Computed values

* Zn-Zr co-doped h-BN-like Al0.75Sc0.25N (8.33% Zn, 8.33% Zr of cation sites), constrained to be planar, 0 GPa, Al28Sc12Zr4Zn4N48 quasirandom supercell, single configuration: DFT-LDA (remark: not checked against measurements) lattice constant a 3.423 Å, lattice constant c 4.300 Å
* zincite (OZn), complex of a S-for-O substitution and an O-site vacancy, charge 0, Cs symmetry, atom: the defect's S, with 4 Zn as neighbours: r²SCAN single-atom (Einstein) wavenumber (stiffest axis, with all other atoms held) 332 cm-1, single-atom (Einstein) wavenumber (middle axis, with all other atoms held) 328 cm-1, single-atom (Einstein) wavenumber (softest axis, with all other atoms held) 323 cm-1
* gas-phase dissociation Pt(OH)(acac)⁻ → Pt(acac)⁻ + OH, acac: acetylacetonato: ωB97M-V//ωB97X-D3(BJ) (remark: not checked against measurements) dissociation energy at 0 K 4.07 eV
* bare Ir(111), band of the bend of IrH bonded to 9 Ir (mixed with the skeletal bend at CH bonded to two C and Ir; the lower in wavenumber of 2 such; one mode per cell) at the reacting site before the step C5H5* + H* → CpH (earlier: CpH dissociates at a bond to H), 1.0 nm² cell: r²SCAN+rVV10 (remark: such values missed their lab check in r2SCAN+rVV10) harmonic wavenumber 402 cm-1, harmonic wavenumber with D in place of H 286 cm-1
* the reaction N2* → 2 N* on Mo(321) precovered with 12.6 NH per nm², 1.11 nm² cell: RPBE//rev-vdW-DF2 (remark: the barrier may be too high, as the path starts above the reactants' lowest state; the layer rearranges into a higher form than its reference, and a lower one may exist) activation barrier from the adsorbed reactant 0.99 eV, reverse activation barrier from the separately adsorbed products 2.74 eV, energy of the transition state less that on the clean surface, both relative to the gas 1.48 eV
* glassy Zn2SiO4, reaction Si-O + HCl → Si-Cl + H-O of one molecule with one Si-O bond, at one 1.66 Å bond picked for a low transition state and for a low product, with the attacked Si bonded to 4 O, and the leaving O to 1 Si and 2 Zn at angles of 125° and 130° to the bond, in the product: r²SCAN+rVV10 (remark: a learned potential made the glass; other bonds change too; the molecule splits at another bond first) distance from the attacked Si to the leaving O 3.66 Å, distance from the attacked Si to the molecule's Cl 2.24 Å, distance from the molecule's Cl to the transferred H 3.21 Å, distance from the leaving O to the transferred H 0.98 Å
* bixbyite In2O3 (Ia-3), complex of a N-for-O substitution and a Zn-for-In substitution, charge +1, spin 1/2, on the In site with 6 O at a mean 2.19 Å, about C1 symmetry, nucleus: O with 1 Zn at 2.02 Å and 3 In at 2.13 to 2.24 Å, 3.16 Å from the atom with the most spin: DD-PBE0 on HSE06 geometries isotropic ¹⁷O hyperfine coupling a -9.59 MHz, axial ¹⁷O hyperfine coupling b (A∥ = a + 2b) -3.66 MHz, quadrupole coupling eQVzz/h of ¹⁷O -2.11 MHz, net spin on the atom (in its Voronoi cell) 0.021 electrons
* amorphous GeSe2, reaction Ge-Se + NH3 → Ge-NH2 + H-Se of one molecule with one Ge-Se bond, at one 2.4 Å bond picked for a low transition state, with the attacked Ge bonded to 4 Se, and the leaving Se to 2 Ge at an angle of 79° to the bond, at the transition state: r²SCAN+rVV10 (remark: a learned potential made the glass; a higher saddle may lie on the way) Bader charge of the attacked Ge 1.29 e, Bader charge of the leaving Se -0.21 e, Bader charge of the molecule's N -1.31 e, Bader charge of the transferred H 0.01 e
* amorphous indium-gallium oxide (3:1 In:Ga), In atom (with a share of the trapped electrons; neighbours O at 2.03, 2.15, 2.21, 2.34 and 2.48 Å; nearest metal In at 2.91 Å; 2.78 Å from the defect) at interstitial H (charge -1; as a hydroxyl; nearest metals In at 2.4 Å, In at 2.6 Å, In at 2.8 Å, In at 2.8 Å and In at 3.5 Å): r²SCAN (remark: a learned potential made the glass; it may ionize in a larger cell; metals trap two of the electrons, and in HSE06 such forms are almost never as stable as charge +1; includes a lasting rearrangement of the glass) gain of s electrons in the atom's sphere (relative to the same atom without the defect) 0.07
* decomposition of AlH(CH3)2* to Al(CH3)2* + H* over aluminum-terminated Al3Ti(110) with preadsorbed chlorine (10.0 atoms/nm²), 1.4 nm² of surface per periodic cell: RPBE//rev-vdW-DF2 (remark: the layer has a lower arrangement that the search missed; the barrier may be far too high, as the path may not begin at the reactant's lowest pose; the saddle has no imaginary mode on a rigid slab; the surface itself rearranges; may include a further rebuilding of the surface; it binds differently on the clean surface) energy of the transition state less that on the clean surface, both relative to the gas 0.25 eV
* amorphous In-Ga oxide (In:Ga = 1:1), O atom (bonded to 3 Ga at 1.87 to 2.01 Å), defect-free, quenched sample 7: LAK on r²SCAN geometries (remark: such values missed their lab check; a learned potential made the glass) quadrupole coupling C_Q of ¹⁷O 4.85 MHz
* the reaction CCCCC* → CCC* + C2* on Al/Cu-terminated η2-CuAl(001) (axes b < c < a): harmonic transition-state theory on rev-vdW-DF2 (remark: this method missed its lab check on barriers; the barrier may be far too high, as the path may not begin at the reactant's lowest pose) log10 of the forward rate constant in s⁻¹ (200 °C) -5.1, log10 of the forward rate constant in s⁻¹ (300 °C) -2.0, log10 of the forward rate constant in s⁻¹ (400 °C) 0.2, log10 of the backward rate constant in s⁻¹ (300 °C, per site at unit coverages) 8.2
* α-cristobalite SiO2(101) surface with 4.9 single silanols/nm², etch step (*O)SiF3 + HCl(g) + H2O(g) → *OH + H2O(g) + SiClF3(g) (HCl breaking the last Si-O back bond, with H2O as the proton's relay; once the site has reacted with 2 HF), computational cell spanning 1.63 nm² in the surface plane: HSE06-D3(BJ)//r²SCAN+rVV10 with a CCSD(T) cluster correction (remark: r2SCAN+rVV10 missed its lab check on barriers; a higher saddle may lie on the way; a proton is already shared or passed in the adsorbed state; the saddle covers only a later part of the step; the saddle may be that of another motion) activation barrier (from the adsorbed state) 1.18 eV, overall barrier (largest rise from any state to a later one, desorption included) 1.54 eV
* WN (Pm-3m), dissolved Bi, rich limits set by the pure elements or spontaneous vacancies, ignoring other compounds: PBEsol on r²SCAN geometries (remark: not checked against measurements; this route is in doubt) equilibrium activation energy of diffusion as an interstitial, from its most stable site (W-rich) 4.59 eV, equilibrium activation energy of diffusion as an interstitial, from its most stable site (N-rich) 5.68 eV
* cubic BAs (F-43m), C on As's site next to a vacancy of B, charge 0, C3v symmetry, local vibrational mode: the 3rd highest of 5, mostly of atoms other than the defect's C, 2-fold degenerate, in a phonon gap: RPBE at r²SCAN's lattice (remark: its lab check passed, but had no case like this; another spin is lower in r2SCAN) harmonic wavenumber (64-site cell, one k-point) 535 cm-1
* glassy HfO2, reaction Hf-O + H2S → Hf-SH + H-O of one molecule with one Hf-O bond, for one 2.12 Å Hf–O bond chosen for its low-energy transition state, attacked Hf coordinated by 7 O, leaving O by 3 Hf, Hf–O–Hf angles 103° and 141° to that bond: rev-vdW-DF2 on r²SCAN+rVV10 geometries (remark: barely checked against measurements; a learned potential made the glass; other bonds change too; probably about 0.2 eV too low, to judge by coupled cluster on molecules; the search is unsure in glasses with a metal; the attacked bond doesn't fully break; a higher saddle may lie on the way) transition-state energy (relative to the free gas and the empty glass) 1.37 eV, activation barrier (from the molecule's lowest state beside the bond) 0.90 eV